Calculated properties

Task: estimate the HSE06 (partly with r2SCAN force constants) + T-matrix and Boltzmann transport result for the Ba(Si) defect in 4H-silicon carbide (4H, Si(k) site, q = -2, free-carrier scattering neglected, directionally averaged) (remark: the same calculation in r2SCAN missed its lab check on dopants that give free carriers; the defect's scattering is probably a little low; from a small supercell, whose images affect the defect strongly).
Answer: threshold defect concentration (10% decrease in lattice thermal conductivity κ_lat, 300 K) 1.5e+18 cm^-3 and threshold defect concentration (50% decrease in lattice thermal conductivity κ_lat, 300 K) 2.6e+19 cm^-3

Task: estimate the r2SCAN+rVV10 in VASP result for AlMe2(OiPr) adsorbed on bare anatase TiO2(101) (intact molecule, surface coverage 0.86 nm^-2) (remark: not checked against measurements; counts from the monomer, though the vapour can be largely dimers).
Answer: adsorption energy E_ads (negative = exothermic) -2.70 eV

Q: What does HSE06 on r2SCAN geometries give for a Zn atom (bonded to 5 O; to 4 O without the defect; 2.34 Å from the defect) at an O vacancy holding two H (charge +2; as one H on metal and a hydroxyl; the missing O was bonded to 1 In and 3 Zn; nearest metals Zn at 1.8 Å, In at 2.0 Å, Zn at 2.4 Å, Zn at 2.4 Å and In at 3.6 Å) in amorphous In-Ga-Zn oxide (In:Ga:Zn = 5:1:6) (remark: such values missed their lab check; a learned potential made the glass; includes a lasting rearrangement of the glass)?
A: The ⁶⁷Zn quadrupolar coupling constant C_Q is 15.7 MHz.

Task: estimate the transition-state theory on r2SCAN+rVV10 result for tricarbonyl(trimethylenemethane)ruthenium adsorbed on a full inhibitor layer of acetic acid (bound by AcOH + OH* → C2H3O2* + H2O; 5.6 per nm²), less one molecule per cell, on OH-covered Cu2O(100) (5.6 bridging OH per nm²), a model for native Cu oxide (surface cell area 1.43 nm², p = 10 Pa) (remark: not checked against measurements; with estimated vibrations).
Answer: log10 of the fractional coverage of physisorbed or chemisorbed intact molecules in equilibrium with the gas at 250 °C, not counting reactions -7.7

Task: estimate the PBEsol on r2SCAN geometries result for the V(W)⁰ defect in ditungsten carbide (W2C) in P-31m (remark: not checked against measurements).
Answer: E_form vs. elemental bulk W 1.89 eV

Q: What does r²SCAN give for a Ga atom (neighbours O at 1.86, 1.89, 1.95 and 2.11 Å; H at 1.70 Å; nearest metal Zn at 2.87 Å; 1.7 Å from the defect) at an O vacancy holding one H (charge -1; as H on metal; the missing O was bonded to 3 Ga and 1 Zn; nearest metals Ga at 2.0 Å, Ga at 2.2 Å, Ga at 2.4 Å, Zn at 2.4 Å and Ga at 3.0 Å) in amorphous 1:3:2 indium-gallium-zinc oxide (remark: such values missed their lab check; a learned potential made the glass; it may ionize in a larger cell; metals trap two of the electrons, and in HSE06 such forms are almost never as stable as charge +1; includes a lasting rearrangement of the glass)?
A: The ⁷¹Ga C_Q is 8.9 MHz and the η (EFG) is 0.31.

Task: estimate the a collision-limit estimate on ωB97M-V//PBE0-D3(BJ) result for the gas-phase reaction Cr(CO)5(N2) → Cr(CO)4(N2) + CO (remark: not checked against measurements).
Answer: log10 of the upper-bound first-order rate constant (s⁻¹) in the high-pressure limit at 200 °C 2.0, log10 of the upper-bound first-order rate constant (s⁻¹) in the high-pressure limit at 300 °C 4.9 and log10 of the upper-bound first-order rate constant (s⁻¹) in the high-pressure limit at 400 °C 7.0

Task: estimate the transition-state theory on rev-vdW-DF2//r2SCAN+rVV10 result for N,N-dimethylaniline adsorbed on clean Ru(0001) (1.01 nm² supercell) (remark: this method missed its lab check on desorption).
Answer: Arrhenius activation energy of molecular desorption at 250 °C 3.11 eV, log10 of the rate coefficient for molecular desorption in s⁻¹ at 150 °C -17.1, log10 of the rate coefficient for molecular desorption in s⁻¹ at 250 °C -9.9, log10 of the rate coefficient for molecular desorption in s⁻¹ at 350 °C -5.2 and log10 of the rate coefficient for molecular desorption in s⁻¹ at 450 °C -1.7